{"compound": "baddeleyite (ZrO₂)", "system": "substitutional hydrogen impurity at the oxygen site, threefold-coordinated O site, +1 charge state", "method": "r²SCAN", "dNN(H–Zr) [Å]": 2.12, "radial force constant of the shortest H–Zr pair [eV/Å²]": 1.6, "interatomic distance r_H–Zr (2nd nearest Zr) [Å]": 2.18, "H–Zr stretching force constant for the 2nd nearest Zr atom [eV/Å²]": 0.3, "d(H–Zr) for the 3rd nearest Zr atom [Å]": 2.20, "H–Zr stretching force constant for the 3rd nearest Zr atom [eV/Å²]": 0.2}